DFT results

We ran DFT-PBEsol on NbCo2Pb [Fm-3m] (remark: doubtful: two programs disagree under PBEsol) and found that its imaginary refractive index (193 nm) is 2.305.
We ran G0W0+BSE on cubic Xe [Im3̄m] and found that its imaginary refractive index (193 nm) is 0.000.